With TASK, we obtain for an O vacancy with added H near the interface of monoclinic HfO2(001) on amorphous SiO2 (2.5 Å into the monoclinic HfO2 from interface 1) (remark: one site in one model; the passivant doesn't stay bonded at the defect; a nearby site is lower; a lower state of another sort isn't counted; its depth differs with its charge; the same calculation in HSE06 missed its lab check) a defect level (+3/+1) measured from the valence band edge of monoclinic HfO2 of 2.26 eV.